MgReF6 in R-3 by r2SCAN → magnitude of the Re quadrupole coupling constant 67.8 MHz, highest zero-field quadrupole resonance frequency of the Re nuclei 20.4 MHz, V_zz(F) 12.3 ×10²¹ V/m², (V_xx − V_yy)/V_zz at the F site 0.13
hexagonal AlGa2Zn3 in P63/mmc by r2SCAN → average Bader volume per Zn atom 15.4 Å^3, average Bader volume per Ga atom 16.6 Å^3, average Bader volume per Al atom 14.9 Å^3
hexagonal Ir2La2Te in P63/mmc by r2SCAN+rVV10 → bulk resistivity times mean free path along the axis where the product is largest 109 ×10⁻¹⁶ Ω m²
monoclinic As2CrO7Zn in P21/c by r2SCAN+U shifted to the HSE06 gap → static refractive index n(0) 1.83, high-frequency dielectric constant 3.36, real refractive index (589 nm) 1.88, birefringence Δn at long wavelengths 0.048, Δn(589 nm) 0.037, threshold energy for direct absorption of 1 per micrometer 2.94 eV
tetragonal GeIn3La2Pt4 in P-4m2 by r2SCAN → average Bader volume per La atom 22.9 Å^3, average Bader volume per Pt atom 25.7 Å^3, average Bader volume per In atom 18.2 Å^3, average Bader volume per Ge atom 18.3 Å^3
monoclinic Ag4Ba7Pt in Cm by r2SCAN → Drude plasma energy ħΩ_p 1.88 eV, rms Fermi velocity ⟨v_F²⟩^(1/2) 2.92 ×10⁵ m/s, product of resistivity and mean free path 43.4 ×10⁻¹⁶ Ω m², plasma frequency along the direction where it is lowest 1.68 eV, maximum plasma energy ħω_p 2.17 eV, ρ × λ (best axis) 33.1 ×10⁻¹⁶ Ω m²
tetragonal Co5Hf4Mg in P4/mmm by r2SCAN → hafnium 5d occupation number per atom 3.2, centre of gravity of the occupied Hf 5d states with respect to the Fermi energy -2.63 eV, cobalt 3d occupation number per atom 7.8, centre of gravity of the occupied Co 3d states with respect to the Fermi energy -2.32 eV
orthorhombic CuNaSc2Se4 in Cmcm by r2SCAN → magnitude of the Cu quadrupole coupling constant 14.6 MHz, highest zero-field quadrupole resonance frequency of the Cu nuclei 7.77 MHz, V_zz(Sc) 0.59 ×10²¹ V/m², (V_xx − V_yy)/V_zz at the Sc site 0.72, magnitude of the Sc quadrupole coupling constant 3.14 MHz, highest zero-field quadrupole resonance frequency of the Sc nuclei 0.637 MHz
trigonal Ca2F2S in P-3m1 by r2SCAN shifted to the HSE06 gap → threshold energy for direct absorption of 1 per micrometer 5.44 eV, computed absorption onset relative to the band gap 0.67 eV, threshold energy for direct absorption of 10 per micrometer 5.51 eV, α_dir(589 nm) 0.00 per μm, photovoltaic efficiency limit of a 0.5 μm film from direct optical transitions 0.0 %
monoclinic BaRb2Sn2Te4 in C2/m by r2SCAN+rVV10 → average QTAIM charge of Rb 0.79 e, average QTAIM charge of Ba 1.38 e, average QTAIM charge of Sn 0.51 e, average QTAIM charge of Te -0.99 e
rhombohedral CoW in R-3m by r2SCAN → bulk resistivity times mean free path along the axis where the product is largest 32.5 ×10⁻¹⁶ Ω m², spin polarization of the current 1 %
triclinic BaCaCo2Fe2O7 in P1 by r2SCAN+U → stiffness coefficient c11 158 GPa, stiffness coefficient c12 88.8 GPa, stiffness coefficient c13 70.8 GPa, stiffness coefficient c22 164 GPa, stiffness coefficient c23 70.3 GPa, stiffness coefficient c33 141 GPa
triclinic Ga3N5Sr3 in P-1 by r2SCAN → stiffness coefficient c44 61.8 GPa, stiffness coefficient c55 47.3 GPa, stiffness coefficient c66 54.9 GPa, stiffness coefficient c14 -10.3 GPa, stiffness coefficient c15 1.7 GPa, stiffness coefficient c16 -5.7 GPa
orthorhombic Ca2Mg2Zn in Cmc21 by r2SCAN → reflectance at a wavelength of 450 nm 68 %, reflectance at a wavelength of 550 nm 71 %, reflectance at a wavelength of 633 nm 75 %, reflectance at a wavelength of 650 nm 75 %
trigonal Ag2In2LaMg in P-3m1 by r2SCAN → lanthanum 5d density of states at the Fermi energy per eV per lanthanum atom 1.36, lanthanum 4f density of states at the Fermi energy per eV per lanthanum atom 0.10, silver 4d density of states at the Fermi energy per eV per silver atom 0.072, indium 5s density of states at the Fermi energy per eV per indium atom 0.029, indium 5p density of states at the Fermi energy per eV per indium atom 0.77
orthorhombic Br7NaSr3 in Cmcm by r2SCAN+rVV10 → shortest Na–Br distance 2.81 Å, shortest Sr–Br distance 3.05 Å